Calculated properties

We ran r2SCAN on the nearest metal to an H on metal at an O vacancy holding one H (charge +1) in amorphous ternary oxide containing indium and zinc in a mole ratio of 1 to 1 (remark: such values missed their lab check; a learned potential made the glass; some sites aren't minima in HSE06; some sites include a lasting rearrangement of the glass) and found that its ⁶⁷Zn nuclear quadrupole coupling constant C_Q (mean absolute value, 14 sites with Zn in that position) is 19.8 MHz, its lowest absolute value of C_Q(⁶⁷Zn) across 14 Zn-occupied sites is 10.7 MHz, its max abs(C_Q) of ⁶⁷Zn over 14 sites where the atom is Zn is 31.6 MHz and its variability (1 SD) in the magnitude of the ⁶⁷Zn QCC (C_Q) across 14 Zn-occupied sites is 7.1 MHz.

We ran r2SCAN on a metal with a share of the trapped electrons at an O vacancy holding one H (charge -1; with two electrons trapped on metals) in amorphous ternary oxide containing indium and zinc in a mole ratio of 1 to 3 (remark: such values missed their lab check; a learned potential made the glass; most sites may ionize in a larger cell; some sites aren't minima in HSE06; some sites include a lasting rearrangement of the glass; most sites are probably less stable than at charge +1) and found that its site-averaged ⁶⁷Zn quadrupolar coupling magnitude abs(C_Q) over 14 sites bonded to 3 O is 21.4 MHz.

When the metal atom (of those within 4 Å) whose 1s level changes most at interstitial H (charge +1) in amorphous InGaZnO₄ quenched at 3 K/ps is calculated with LAK on r2SCAN geometries (remark: such values missed their lab check; a learned potential made the glass; most sites include a lasting rearrangement of the glass), the ⁶⁷Zn nuclear quadrupole coupling constant C_Q (mean absolute value, 7 sites with Zn in that position) is 25.9 MHz, the lowest absolute value of C_Q(⁶⁷Zn) across 7 Zn-occupied sites is 17.1 MHz, the max abs(C_Q) of ⁶⁷Zn over 7 sites where the atom is Zn is 44.5 MHz and the variability (1 SD) in the magnitude of the ⁶⁷Zn QCC (C_Q) across 7 Zn-occupied sites is 9.1 MHz.